Computed values

1. OH-terminated α-cristobalite SiO2(101) (single silanols, 4.9 OH/nm²), reaction O-H* + HfCl4 → O-HfCl3* + HCl at a full inhibitor layer of (dimethylamino)trimethylsilane (bound by SiMe3(NMe2) + H* → SiC3H9* + C2H7N; 2.5 per nm²), less one molecule per cell,, 1.63 nm² cell, gas at 10 Pa: transition-state theory on optB88-vdW//r²SCAN+rVV10 (remark: not checked against measurements; from a constrained structure, not a true saddle; with estimated vibrations) Arrhenius activation energy of the surface reaction starting from the adsorbed state at 250 °C 0.62 eV, log10 of the first-order rate constant for reaction of the adsorbed species, in s⁻¹, at 250 °C 7.1, decadic logarithm of the reaction probability per incident molecule at 250 °C -0.1
2. amorphous HfO2 with 6.7 OH/nm², reaction O-H* + SiCl4 → O-SiCl3* + HCl, 1.19 nm² cell: optB88-vdW//r²SCAN+rVV10 (remark: not checked against measurements; one patch of a glass that a learned potential made) energy of the adsorbed products relative to the separated reactants -1.21 eV, overall reaction energy, separated reactants to separated products -0.88 eV, by-product desorption energy 0.33 eV
3. pristine (100) surface of TiN, reaction [C5H4N]* + Mo(cht)(CO)3 → [C5H4N]Mo(cht)(CO)2* + CO (Mo(cht)(CO)3 = tricarbonyl(cycloheptatriene)molybdenum) at a full inhibitor layer of pyridine (bound by pyridine → C5H4N* + ½ H2; 4.5 per nm²), less one molecule per cell,, 1.78 nm² cell, gas at 10 Pa: transition-state theory on rev-vdW-DF2//r²SCAN+rVV10 (remark: not checked against measurements; a spectator ligand has slipped on or left its metal; its electronic state is in doubt; with estimated vibrations) lg(r_net / s⁻¹) per site, competing pathways excluded, T = 150 °C -32.9, lg(r_net / s⁻¹) per site, competing pathways excluded, T = 250 °C -27.2, lg(r_net / s⁻¹) per site, competing pathways excluded, T = 350 °C -23.4
4. bare W(110), reaction [C4H10O3Si]H* + HfCp(NMe2)3 → [C4H10O3Si]Hf(C5H5)(NMe2)2* + HNMe2 (HfCp(NMe2)3 = (cyclopentadienyl)tris(dimethylamido)hafnium) at a full inhibitor layer of butyltrihydroxysilane (bound by Si(nBu)(OH)3 → SiC4H11O3* + ½ H2; 5.4 per nm²), less one molecule per cell,, 1.48 nm² cell: r²SCAN+rVV10 (remark: not checked against measurements; an unconfirmed saddle; the reference layer relaxed to a lower form) ΔE_TS (vs. separated reactants) 0.97 eV, reaction barrier from the adsorbed state 1.72 eV